| Crystal | Case | Method | Remark | Result |
|---|---|---|---|---|
| amorphous Y2Si2O7 | reaction Si-O + H2O → Si-OH + H-O of one molecule with one Si-O bond, mean over 2 typical bonds | PBE0-D3(BJ) on r2SCAN+rVV10 geometries | barely checked against measurements; a learned potential made the glass; probably about 0.2 eV too low, to judge by coupled cluster on molecules; the search is unsure in glasses with a metal; many such bonds gave no path; the molecule may have easier ways to react; includes the molecule's move from another atom, where it may react more easily; at some sites a higher saddle may lie on the way | activation energy relative to the molecule's lowest-energy state next to the bond 1.03 eV |
| β-Si3N4(0001) surface with OH and NH densities of 6.0 and 6.0 nm⁻², respectively | reaction Ru(tmm)(CO)3 → Ru(tmm)(CO)2* + CO (Ru(tmm)(CO)3 = tricarbonyl(trimethylenemethane)ruthenium), lateral cell area: 1.50 nm² | rev-vdW-DF2//r2SCAN+rVV10 | r2SCAN+rVV10 missed its lab check on barriers; the slab has a lower form | energy barrier with respect to the adsorbed state 1.73 eV; E_TS − E(separated reactants) 1.23 eV |
| bare molybdenum(110) | reaction Mo(CO)6 → Mo(CO)5* + CO*, lateral cell area: 1.12 nm² | RPBE//r2SCAN+rVV10 | r2SCAN+rVV10 missed its lab check on barriers; a higher saddle may lie on the way; the adsorbed molecule has a nearly broken bond | energy barrier with respect to the adsorbed state 0.26 eV |
| bare cobalt(0001) | reaction Ru(EtCp)(NC4H4) → Ru(EtCp)* + NC4H4* (Ru(EtCp)(NC4H4) = (ethylcyclopentadienyl)(pyrrolyl)ruthenium), lateral cell area: 0.84 nm² | optB88-vdW//r2SCAN+rVV10 | r2SCAN+rVV10 missed its lab check on barriers; crowded by its periodic images; from a constrained structure, not a true saddle; the adsorbed molecule has a nearly broken bond | energy barrier with respect to the adsorbed state 0.90 eV |
| otherwise H-covered Si(001)-2×1 with unrebonded SB steps | reaction Br* + H* → HBr(g) (recombinative desorption) at two neighbouring atoms of a step's edge (Ge-Br and Ge-H), 4.73 nm² cell | RPBE//r2SCAN+rVV10 | r2SCAN+rVV10 missed its lab check on barriers; a spin crossing wasn't calculated; a state with two lone dangling bonds may have a lower, spin-polarized form; the saddle may be that of another motion | barrier height 1.82 eV; reverse reaction barrier relative to the adsorbed product state -0.06 eV |
| a-HfO2 (6.7 OH/nm²) | reaction O-H* + HfI4 → O-HfI3* + HI, lateral cell area: 1.19 nm² | optB88-vdW//r2SCAN+rVV10 | r2SCAN+rVV10 missed its lab check on barriers; one patch of a glass that a learned potential made | energy barrier with respect to the adsorbed state 0.68 eV; E_TS − E(separated reactants) -1.98 eV |
| monolayer h-BN | etch step F2(g) → F (near the surface, with no covalent bond to it) + F (on 1 B) (F2 breaking its F-F bond), periodic slab with a lateral area of 1.35 nm² | RPBE//r2SCAN+rVV10 | not checked against measurements; a spin crossing wasn't calculated | reaction barrier measured from the adsorbed initial state 0.26 eV; relative TS energy (separated reactants = 0) 0.14 eV; overall energy barrier (largest rise from any state to a later one) 0.26 eV |
| α-cristobalite SiO2(101) with 4.9 single silanols per nm² | reaction O-SiH2I* + H2O + H2O → O-SiH2(OH)* + HI + H2O (co-reactant's ligand exchange; following O-H* + SiH2I2 → O-SiH2I* + HI; the grafted Si is bonded to one O of the surface), 1.63 nm² cell | r2SCAN+rVV10 | this method missed its lab check on barriers; a higher saddle may lie on the way | reaction barrier starting from an intermediate, E_act 0.69 eV; saddle-point energy relative to the separated reactants -0.68 eV; E_b,rev from an intermediate state 0.88 eV; E_a,overall incl. desorption (largest energy increase from any state to a later one) 1.51 eV |
| Si(100)-(2×1), with one F on each dimer atom | etch step (*Si)SiF3 + HCl(g) → *SiH + SiClF3(g) (HCl breaking the last Si-Si back bond; once the site has reacted with 2 F2), 1.18 nm² cell | rev-vdW-DF2//r2SCAN+rVV10 | r2SCAN+rVV10 missed its lab check on barriers | reaction barrier measured from the adsorbed initial state 1.57 eV; relative TS energy (separated reactants = 0) 1.43 eV; effective activation energy E_a,eff (largest rise from any state to any subsequent state, desorption included) 1.57 eV |
| W(110) with 0.9 Cl per nm² on its terrace | etch step *WO2Cl + *Cl → WO2Cl2(g) (the W is an adatom, and takes Cl from the terrace), 1.13 nm² cell | rev-vdW-DF2//r2SCAN+rVV10 | not checked against measurements; a higher saddle may lie on the way | forward activation barrier from an intermediate state 0.80 eV; reverse barrier height referenced to an intermediate 0.18 eV; E_a,overall (largest rise from any state to a later one, incl. desorption) 4.71 eV |
| α-phase Al2O3(0001) surface after hydroxylation, with an areal density of bridging OH of 15.3 nm⁻² | reaction O-SiMe2(NMe2)* + H2O → O-SiMe2(OH)* + HNMe2 (co-reactant's ligand exchange; following O-H* + SiMe2(NMe2)2 → O-SiMe2(NMe2)* + HNMe2; the grafted Si is bonded to one O of the surface), 1.37 nm² slab cell | r2SCAN+rVV10 | this method missed its lab check on barriers | activation energy with respect to the adsorbed reactant 1.63 eV; saddle-point energy relative to the separated reactants 0.97 eV; reverse reaction barrier relative to the adsorbed product state 1.90 eV |
| Ge(100)-(2×1):H with one H per dimer atom | etch step (*Ge)2(*GeH)GeF + HCl(g) → (*Ge)2GeClF + *GeH2 (HCl breaking the Ge-Ge dimer bond), periodic slab with a lateral area of 1.28 nm² | RPBE//r2SCAN+rVV10 | r2SCAN+rVV10 missed its lab check on barriers | reaction barrier measured from the adsorbed initial state 1.39 eV; relative TS energy (separated reactants = 0) 1.36 eV; reverse activation energy 1.54 eV |
| hydroxylated monoclinic ZrO2(-111) surface with a bridging OH density of 4.5 nm⁻² | reaction (O)2Zr(C5H5)(NMe2)* + H2O → (O)2Zr(C5H5)(OH)* + HNMe2 (co-reactant's ligand exchange; following O-H* + ZrCp(NMe2)3 → O-Zr(C5H5)(NMe2)2* + HNMe2 and then O-H* + O-Zr(C5H5)(NMe2)2* → (O)2Zr(C5H5)(NMe2)* + HNMe2; the grafted Zr is bonded to three O of the surface), 1.33 nm² slab cell | RPBE//r2SCAN+rVV10 | r2SCAN+rVV10 missed its lab check on barriers | activation energy with respect to the adsorbed reactant 0.45 eV; saddle-point energy relative to the separated reactants 0.00 eV; reverse reaction barrier relative to the adsorbed product state 1.30 eV; E_a,overall incl. desorption (largest energy increase from any state to a later one) 0.45 eV |
| amorphous Ta2O5 with 4.7 OH per nm² | reaction O-H* + Mo(NtBu)2(NMe2)2 → O-Mo(NtBu)(NHtBu)(NMe2)2* (Mo(NtBu)2(NMe2)2 = bis(tert-butylimido)bis(dimethylamido)molybdenum), 1.27 nm² cell | HSE06-D3(BJ)//r2SCAN+rVV10 | r2SCAN+rVV10 missed its lab check on barriers; a lower, reacted state exists; crowded by its periodic images; one patch of a glass that a learned potential made; the slab has a lower form | energy barrier with respect to the adsorbed state 0.70 eV |
| bare (100) face of TiN | reaction [C5H4N]* + Mo(PhEt)2 → [C5H4N]Mo(PhEt)* + PhEt (Mo(PhEt)2 = bis(ethylbenzene)molybdenum) at a full inhibitor layer of pyridine (bound by pyridine → C5H4N* + ½ H2; 4.5 per nm²), lateral cell area: 1.78 nm² | rev-vdW-DF2//r2SCAN+rVV10 | not checked against measurements; from a constrained structure, not a true saddle; its electronic state is in doubt | energy barrier with respect to the adsorbed state 6.17 eV |
| amorphous MoO3 with 4.1 OH/nm² (model of the native oxide on Mo) | reaction O-H* + MoO2(acac)2 → O-MoO(OH)(acac)2* (MoO2(acac)2 = bis(acetylacetonato)dioxomolybdenum), lateral cell area: 1.46 nm² | r2SCAN+rVV10 | this method missed its lab check on barriers; from a constrained structure, not a true saddle; one patch of a glass that a learned potential made | energy barrier with respect to the adsorbed state 0.81 eV; E_TS − E(separated reactants) -0.94 eV |
| Pt(111) whose terrace holds 0.9 F atoms per nm² | etch step *PtF3 + *F → PtF4(g) (the Pt is an adatom, and takes F from the terrace), lateral cell area of 1.07 nm² | r2SCAN+rVV10 | not checked against measurements; its electronic state is in doubt | activation energy barrier 0.61 eV; activation energy of the reverse reaction, measured from the adsorbed products 0.72 eV |
| unpassivated, adsorbate-free Ge(001) surface, 2×1 | reaction GeH4(g) → GeH3* + H* (dissociative adsorption; GeH3 goes to the P atom and H to the Ge atom) at the two atoms of one dimer (bare Ge and bare P), 2.56 nm² slab cell | rev-vdW-DF2//r2SCAN+rVV10 | r2SCAN+rVV10 missed its lab check on barriers | activation energy with respect to the adsorbed reactant 0.53 eV; saddle-point energy relative to the separated reactants 0.26 eV; reverse activation energy 1.39 eV |
| otherwise clean (10-10) surface of GaN subjected to +3.0% strain in the surface plane | reaction NH3(g) + CH3* → NH2* + CH4(g) (exchange with a surface group; the molecule's H atom bonds to the surface group's C atom, and the rest of the molecule stays on the surface) at a surface Ga atom, H adsorbed on a neighbouring N atom, 1.40 nm² slab cell | r2SCAN+rVV10 | not checked against measurements | activation energy with respect to the adsorbed reactant 1.60 eV; saddle-point energy relative to the separated reactants 0.00 eV; reverse reaction barrier relative to the adsorbed product state 0.27 eV; E_a,overall incl. desorption (largest energy increase from any state to a later one) 1.68 eV |